DFT results

tetragonal SnNi8 (I4/mmm), +1.5% (001) biaxial strain / r2SCAN / net spin moment: 0.46 μ_B/atom
hexagonal vanadium disulfide (VS2) (P63/mmc) / HSE06+D3(BJ) / net spin moment: 0.34 μ_B/atom
rhombohedral TaVZr2 (R-3m) / optB86b-vdW (remark: not the ground state) / net spin moment: 0.00 μ_B/atom
monoclinic NiPt2Fe (C2/m) / PBEsol+SOC / net spin moment: 1.08 μ_B/atom